Relaxed structures from a DFT study of the reaction O-H* + Cu(hfac)2 → O-Cu(hfac)* + Hhfac (first ligand exchange) on α-cristobalite SiO2(101) with 4.9 single silanols per nm²

They can include metastable forms and reference structures, such as a clean host or a free molecule. Learned potentials proposed many of the starting structures, and made any amorphous part.

A slab (C5CuF6H16O66Si32, net moment 1 μB), relaxed in r2SCAN+rVV10 with the first 40 atoms held:
126
Lattice="12.8567 0 0 -2.0524 12.6918 0 0 0 27.5" pbc="T T F"
H 7.08 2.814 6
H 3.353 5.987 6
H -0.375 9.16 6
H 8.755 12.333 6
H 1.73 0.184 6.474
H 10.859 3.357 6.474
H 7.132 6.53 6.474
H 3.405 9.703 6.474
O 5.86 1.102 7.332
O 2.133 4.275 7.332
O 11.262 7.448 7.332
O 7.535 10.621 7.332
Si 6.589 2.542 7.355
Si 2.862 5.715 7.355
Si -0.866 8.888 7.355
Si 8.264 12.061 7.355
Si 2.254 0.295 7.843
O 9.267 0.518 7.773
Si 11.383 3.467 7.843
O 5.539 3.691 7.773
Si 7.656 6.64 7.843
O 1.812 6.864 7.773
Si 3.929 9.813 7.843
O 10.941 10.037 7.773
O 0 2.816 7.898
O 9.129 5.989 7.898
O 5.402 9.162 7.898
O 1.675 12.335 7.898
Si 5.232 0.017 8.345
O 2.383 1.84 8.29
Si 1.505 3.19 8.345
O 11.512 5.013 8.29
Si 10.634 6.363 8.345
O 7.785 8.186 8.29
Si 6.907 9.536 8.345
O 4.058 11.358 8.29
O 7.806 2.577 8.414
O 4.078 5.75 8.414
O 0.351 8.923 8.414
O 9.481 12.096 8.414
Si 9.107 1.719 8.854
O 10.408 2.676 8.864
Si 5.379 4.895 8.853
O 6.682 5.848 8.863
Si 1.65 8.065 8.853
O 2.953 9.02 8.863
Si 10.777 11.236 8.853
O -0.775 12.191 8.864
O 5.221 0.626 9.844
O 1.522 3.834 9.821
O 10.656 7.01 9.821
O 6.96 10.183 9.816
O 1.46 7.483 10.348
O 10.552 10.658 10.342
O 8.926 1.156 10.36
O 5.195 4.345 10.362
O 0.088 2.159 11.245
O 9.216 5.337 11.235
O 5.447 8.537 11.194
Si 6.258 9.937 11.236
Si 4.57 0.429 11.31
Si 0.851 3.588 11.261
Si 9.986 6.762 11.261
O 1.698 11.731 11.358
O 5.249 11.161 11.532
O -0.181 4.789 11.589
O 8.954 7.959 11.594
O 3.611 1.682 11.652
Si 9.404 1.362 11.896
Si 5.671 4.579 11.894
Si 1.923 7.709 11.885
Si 11.049 10.846 11.873
O 7.137 3.961 12.147
O 3.402 7.108 12.135
O -0.351 10.197 12.067
O 10.876 0.763 12.151
O 9.496 2.924 12.291
O 5.796 6.148 12.266
O 2.034 9.271 12.257
O -1.673 12.411 12.252
O 5.765 0.427 12.413
Si 12.433 1.111 12.381
O 2.008 3.635 12.387
Si 8.687 4.317 12.385
O 11.144 6.788 12.39
Si 4.942 7.514 12.353
O 7.393 9.943 12.388
Si 1.167 10.632 12.442
Si -0.395 5.915 12.737
Si 8.719 9.081 12.742
Si 5.039 12.252 12.705
O 8.355 0.556 12.836
Si 3.347 2.82 12.78
O 0.881 6.902 12.828
O 9.985 10.081 12.83
O 4.613 3.825 12.854
O -0.179 1.784 13.845
O 8.924 5.019 13.839
O 5.174 8.257 13.795
O 1.29 11.191 13.934
H 5.02 10.496 14.096
O 4.775 11.434 14.107
H 0.725 1.731 14.185
O 2.992 2.176 14.223
H 9.834 4.982 14.169
O -0.751 5.191 14.154
H 6.07 8.176 14.153
O 8.361 8.353 14.155
H -0.351 4.331 14.325
H 8.717 7.469 14.299
H 3.698 1.717 14.703
F 6.891 2.702 14.868
Cu 2.561 11.524 15.134
O 5.034 0.675 15.453
C 6.354 2.504 16.078
C 5.982 1.022 16.22
F 5.263 3.269 16.182
O 3.496 10.875 16.617
F 7.236 2.901 17
C 6.692 0.22 17.097
C 4.345 11.554 17.245
H 7.478 0.654 17.694
F 4.927 9.479 18.245
F 6.448 11.021 18.194
C 5.133 10.786 18.324
F 4.761 11.205 19.545

A slab (C5CuF6H16O66Si32, net moment 1 μB), relaxed in r2SCAN+rVV10 with the first 40 atoms held:
126
Lattice="12.8567 0 0 -2.0524 12.6918 0 0 0 27.5" pbc="T T F"
H 7.08 2.814 6
H 3.353 5.987 6
H -0.375 9.16 6
H 8.755 12.333 6
H 1.73 0.184 6.474
H 10.859 3.357 6.474
H 7.132 6.53 6.474
H 3.405 9.703 6.474
O 5.86 1.102 7.332
O 2.133 4.275 7.332
O 11.262 7.448 7.332
O 7.535 10.621 7.332
Si 6.589 2.542 7.355
Si 2.862 5.715 7.355
Si -0.866 8.888 7.355
Si 8.264 12.061 7.355
Si 2.254 0.295 7.843
O 9.267 0.518 7.773
Si 11.383 3.467 7.843
O 5.539 3.691 7.773
Si 7.656 6.64 7.843
O 1.812 6.864 7.773
Si 3.929 9.813 7.843
O 10.941 10.037 7.773
O 0 2.816 7.898
O 9.129 5.989 7.898
O 5.402 9.162 7.898
O 1.675 12.335 7.898
Si 5.232 0.017 8.345
O 2.383 1.84 8.29
Si 1.505 3.19 8.345
O 11.512 5.013 8.29
Si 10.634 6.363 8.345
O 7.785 8.186 8.29
Si 6.907 9.536 8.345
O 4.058 11.358 8.29
O 7.806 2.577 8.414
O 4.078 5.75 8.414
O 0.351 8.923 8.414
O 9.481 12.096 8.414
Si 9.103 1.72 8.846
Si 10.775 11.242 8.845
O 10.41 2.671 8.864
Si 5.38 4.893 8.852
O 6.681 5.849 8.862
Si 1.649 8.064 8.859
O 2.954 9.016 8.864
O -0.771 12.185 8.869
O 5.267 0.618 9.843
O 1.569 3.801 9.835
O 10.679 7.003 9.824
O 6.927 10.165 9.832
O 8.883 1.149 10.337
O 5.208 4.315 10.349
O 10.502 10.706 10.346
O 1.441 7.508 10.363
O 0.158 2.072 11.213
O 9.261 5.278 11.198
Si 4.642 0.345 11.305
Si 0.923 3.503 11.278
Si 10.036 6.698 11.265
O 5.511 8.476 11.255
Si 6.287 9.896 11.286
O 1.827 11.609 11.287
O 3.619 1.548 11.647
O -0.124 4.686 11.606
O 9.004 7.885 11.633
O 5.275 11.093 11.663
Si 9.424 1.325 11.849
Si 5.705 4.507 11.879
Si 1.927 7.663 11.903
O -0.335 10.183 11.938
Si 11.05 10.822 11.855
O 10.894 0.667 11.976
O 7.185 3.902 12.105
O 3.412 7.059 12.076
Si 12.411 1.076 12.337
O 9.572 2.881 12.262
O 5.8 6.068 12.282
O 5.806 0.37 12.43
O 2.066 3.508 12.421
Si 8.734 4.259 12.351
O 11.195 6.688 12.389
Si 4.947 7.438 12.373
O 2.009 9.209 12.366
O 7.471 9.889 12.392
Si 1.177 10.598 12.383
O -1.677 12.359 12.391
O 8.404 0.56 12.832
Si 3.412 2.688 12.782
O 4.673 3.701 12.822
Si -0.35 5.809 12.754
O 0.915 6.811 12.838
Si 8.776 9.018 12.762
Si 5.098 12.234 12.806
O 10.053 10.017 12.851
O 12.55 1.886 13.742
O 8.952 4.975 13.803
O 5.073 8.114 13.847
O 1.183 11.318 13.822
O 3.177 2.007 14.241
H -0.39 4.134 14.218
H 9.853 4.936 14.154
O -0.688 5.051 14.154
H 5.961 8.223 14.205
O 8.489 8.316 14.205
H 8.691 7.374 14.268
O 5.006 11.591 14.287
H 4.473 10.798 14.392
H -0.098 1.367 14.53
H 3.881 1.422 14.537
Cu -0.342 11.528 14.729
F 10.234 0.223 15.182
F 10.996 7.304 15.438
O -0.793 9.819 15.431
O -1.803 12.419 15.461
C 10.985 9.591 16.035
C 10.077 11.834 16.03
C 10.94 0.071 16.31
C 9.97 10.494 16.353
C 10.848 8.124 16.481
F 11.369 1.277 16.699
H 9.078 10.137 16.84
F 9.665 7.873 17.049
F 8.079 12.278 17.252
F -1.051 7.845 17.373

A slab (C5CuF6H16O66Si32, net moment 1 μB), relaxed in r2SCAN+rVV10 with the first 40 atoms held:
126
Lattice="12.8567 0 0 -2.0524 12.6918 0 0 0 27.5" pbc="T T F"
H 7.08 2.814 6
H 3.353 5.987 6
H -0.375 9.16 6
H 8.755 12.333 6
H 1.73 0.184 6.474
H 10.859 3.357 6.474
H 7.132 6.53 6.474
H 3.405 9.703 6.474
O 5.86 1.102 7.332
O 2.133 4.275 7.332
O 11.262 7.448 7.332
O 7.535 10.621 7.332
Si 6.589 2.542 7.355
Si 2.862 5.715 7.355
Si -0.866 8.888 7.355
Si 8.264 12.061 7.355
Si 2.254 0.294 7.843
O 9.266 0.518 7.774
Si 11.383 3.467 7.843
O 5.539 3.691 7.774
Si 7.656 6.64 7.843
O 1.812 6.864 7.774
Si 3.929 9.813 7.843
O 10.942 10.037 7.774
O 0 2.816 7.898
O 9.129 5.989 7.898
O 5.402 9.162 7.898
O 1.675 12.335 7.898
Si 5.232 0.017 8.345
O 2.383 1.84 8.29
Si 1.505 3.19 8.345
O 11.512 5.013 8.29
Si 10.634 6.363 8.345
O 7.785 8.186 8.29
Si 6.907 9.536 8.345
O 4.058 11.358 8.29
O 7.806 2.577 8.414
O 4.078 5.75 8.414
O 0.351 8.923 8.414
O 9.48 12.096 8.414
Si 9.107 1.719 8.854
O 10.408 2.676 8.864
Si 5.379 4.895 8.854
O 6.681 5.848 8.863
Si 1.65 8.065 8.854
O 2.953 9.02 8.863
Si 10.777 11.236 8.852
O -0.775 12.191 8.864
O 5.223 0.628 9.844
O 1.521 3.835 9.821
O 10.655 7.01 9.821
O 6.959 10.183 9.816
O 1.461 7.484 10.349
O 10.551 10.656 10.341
O 8.926 1.154 10.36
O 5.196 4.346 10.363
O 0.085 2.163 11.248
O 9.214 5.34 11.238
O 5.45 8.536 11.198
Si 6.259 9.938 11.238
Si 4.57 0.429 11.309
Si 0.849 3.591 11.262
Si 9.985 6.765 11.261
O 1.699 11.731 11.354
O 5.249 11.161 11.534
O 3.61 1.682 11.65
O -0.18 4.793 11.59
O 8.954 7.963 11.595
Si 9.405 1.362 11.895
Si 5.672 4.578 11.896
Si 1.925 7.712 11.886
Si 11.05 10.846 11.871
O 3.403 7.109 12.136
O -0.35 10.197 12.063
O 10.876 0.761 12.152
O 7.137 3.96 12.151
O -1.671 12.412 12.245
O 9.498 2.925 12.286
O 5.796 6.147 12.27
O 2.037 9.273 12.258
O 5.763 0.427 12.414
Si 12.433 1.11 12.381
O 2.008 3.637 12.386
Si 8.688 4.316 12.387
O 11.143 6.792 12.391
Si 4.943 7.513 12.357
O 7.394 9.946 12.39
Si 1.167 10.633 12.439
Si -0.395 5.92 12.738
Si 8.721 9.085 12.743
Si 5.04 12.253 12.705
O 8.354 0.559 12.835
Si 3.346 2.819 12.778
O 0.882 6.906 12.829
O 9.987 10.084 12.83
O 4.613 3.823 12.854
O -0.177 1.776 13.848
O 8.927 5.013 13.843
O 5.171 8.255 13.799
O 1.286 11.198 13.929
H 5.034 10.507 14.111
O 4.777 11.441 14.11
H 0.728 1.722 14.185
O 2.989 2.174 14.22
H 9.837 4.977 14.17
O -0.753 5.2 14.156
H 6.064 8.173 14.164
O 8.364 8.359 14.157
H -0.334 4.352 14.342
H 8.729 7.48 14.309
H 3.694 1.713 14.7
F 6.882 2.714 14.893
Cu 2.558 11.517 15.131
O 5.03 0.671 15.453
C 6.332 2.508 16.096
C 5.97 1.02 16.227
F 5.234 3.263 16.19
O 3.502 10.871 16.604
F 7.199 2.907 17.03
C 6.684 0.218 17.105
C 4.353 11.551 17.236
F 5.89 9.807 17.572
H 7.461 0.659 17.708
C 5.16 10.711 18.238
F 5.992 11.457 18.973
F 4.34 10.06 19.067

A slab (C5CuF6H16O66Si32, net moment 1 μB), relaxed in r2SCAN+rVV10 with the first 40 atoms held:
126
Lattice="12.8567 0 0 -2.0524 12.6918 0 0 0 27.5" pbc="T T F"
H 7.08 2.814 6
H 3.353 5.987 6
H -0.375 9.16 6
H 8.755 12.333 6
H 1.73 0.184 6.474
H 10.859 3.357 6.474
H 7.132 6.53 6.474
H 3.405 9.703 6.474
O 5.86 1.102 7.332
O 2.133 4.275 7.332
O 11.262 7.448 7.332
O 7.535 10.621 7.332
Si 6.589 2.542 7.355
Si 2.862 5.715 7.355
Si -0.866 8.888 7.355
Si 8.264 12.061 7.355
Si 2.254 0.294 7.843
O 9.266 0.518 7.774
Si 11.383 3.467 7.843
O 5.539 3.691 7.774
Si 7.656 6.64 7.843
O 1.812 6.864 7.774
Si 3.929 9.813 7.843
O 10.942 10.037 7.774
O 0 2.816 7.898
O 9.129 5.989 7.898
O 5.402 9.162 7.898
O 1.675 12.335 7.898
Si 5.232 0.017 8.345
O 2.383 1.84 8.29
Si 1.505 3.19 8.345
O 11.512 5.013 8.29
Si 10.634 6.363 8.345
O 7.785 8.186 8.29
Si 6.907 9.536 8.345
O 4.058 11.358 8.29
O 7.806 2.577 8.414
O 4.078 5.75 8.414
O 0.351 8.923 8.414
O 9.48 12.096 8.414
Si 9.107 1.719 8.855
O 10.408 2.675 8.865
Si 5.379 4.895 8.854
O 6.682 5.848 8.863
Si 1.649 8.065 8.853
O 2.953 9.02 8.863
Si 10.777 11.236 8.853
O -0.775 12.191 8.865
O 5.221 0.626 9.845
O 1.523 3.834 9.821
O 10.657 7.01 9.821
O 6.964 10.181 9.816
O 1.456 7.484 10.348
O 10.552 10.659 10.343
O 8.923 1.158 10.362
O 5.194 4.351 10.365
O 0.093 2.154 11.246
O 9.224 5.33 11.233
O 5.451 8.532 11.192
Si 6.263 9.933 11.236
Si 4.572 0.425 11.311
Si 0.854 3.585 11.262
Si 9.989 6.759 11.261
O 1.701 11.726 11.357
O 5.252 11.157 11.527
O -0.18 4.783 11.592
O 8.953 7.952 11.596
O 3.614 1.677 11.655
Si 9.403 1.36 11.898
Si 5.672 4.58 11.897
Si 1.922 7.706 11.884
Si 11.049 10.843 11.874
O 10.877 0.761 12.146
O 7.139 3.964 12.145
O 3.403 7.104 12.125
O -0.349 10.196 12.067
O 9.494 2.92 12.299
O 5.796 6.148 12.278
O 2.034 9.267 12.26
O -1.673 12.408 12.257
O 5.768 0.423 12.413
Si 12.433 1.108 12.381
O 2.011 3.632 12.387
Si 8.689 4.316 12.386
O 11.147 6.787 12.389
Si 4.939 7.514 12.352
O 7.394 9.937 12.39
Si 1.168 10.629 12.442
Si -0.394 5.911 12.738
Si 8.721 9.075 12.744
Si 5.042 12.245 12.701
O 8.357 0.55 12.838
Si 3.35 2.816 12.782
O 0.884 6.897 12.829
O 9.986 10.076 12.829
O 4.616 3.822 12.855
O -0.184 1.784 13.845
O 8.924 5.024 13.838
O 5.157 8.266 13.791
O 1.292 11.192 13.933
H 5.016 10.484 14.089
O 4.774 11.423 14.099
H 0.718 1.727 14.19
O 2.997 2.174 14.226
H 9.833 4.987 14.17
O -0.751 5.19 14.156
H 6.042 8.174 14.173
O 8.371 8.346 14.158
H -0.356 4.327 14.325
H 8.711 7.454 14.29
H 3.701 1.714 14.706
F 6.862 2.719 14.879
Cu 2.573 11.504 15.13
O 5.035 0.659 15.47
C 6.348 2.494 16.095
C 5.996 1.004 16.219
F 5.248 3.241 16.23
O 3.536 10.854 16.59
F 7.241 2.887 17.008
C 6.742 0.194 17.063
C 4.414 11.526 17.193
F 5.899 9.726 17.459
H 7.542 0.628 17.64
C 5.259 10.674 18.154
F 6.171 11.399 18.809
F 4.475 10.076 19.056

A molecule (C5F6H2O2), relaxed in r2SCAN+rVV10:
15
C5F6H2O2
H -0.756 1.051 -1.488
F -3.068 0.588 1.344
C -1.79 0.927 1.551
F -1.336 0.233 2.599
F -1.75 2.228 1.859
C -0.964 0.654 0.306
O -1.383 1.318 -0.734
C 0.1 -0.202 0.296
C 0.79 -0.363 -0.941
C 2.028 -1.278 -0.988
F 3.138 -0.526 -0.916
F 2.065 -1.972 -2.123
F 2.049 -2.143 0.037
O 0.478 0.216 -1.988
H 0.398 -0.73 1.186
